DFT results

Within harmonic transition-state theory on optB88-vdW//rev-vdW-DF2, the reaction Mo(C6H6)2* → Mo(C6H6)* + C6H6* on Mo(110) precovered with 11.4 H per nm² (1.75 nm² cell) (remark: the same calculation in rev-vdW-DF2 missed its lab check on clean surfaces' barriers; any barrier to entering the layer is left out; DFT didn't follow the whole path; may be too fast, as any rise to the separated fragments isn't counted) is found to have a log10 of the reaction probability per collision from the gas (300 °C, if the layer doesn't block it) of -0.2.

HCN* → CH* + N* over Ru(0001) with a CH precoverage of 9.8 per nm² (surface cell area 1.02 nm²) was studied in harmonic transition-state theory on r2SCAN+rVV10//rev-vdW-DF2 (remark: the same calculation in rev-vdW-DF2 missed its lab check on clean surfaces' barriers; any barrier to entering the layer is left out), where its log10 of the reaction probability per collision from the gas (300 °C, if the layer doesn't block it) equals 0.0.

the reaction HCOOH* → HCO* + OH* on Rh(111) precovered with 3.0 CH2CHCH2 per nm² (1.01 nm² cell) was studied in harmonic transition-state theory on r2SCAN+rVV10//rev-vdW-DF2 (remark: the same calculation in rev-vdW-DF2 missed its lab check on clean surfaces' barriers; any barrier to entering the layer is left out; the slab's lower magnetic state isn't used), where its log10 of the reaction probability per collision from the gas (300 °C, if the layer doesn't block it) equals -0.1.